DFT results

We ran r2SCAN+rVV10 with HSE06 band edges on P21/m ZrS3(001) on Pm-3m BaSnO3(110) and found that its valence-band offset (film minus the substrate) is 0.908 eV and its conduction-band offset (film minus the substrate) is 0.290 eV.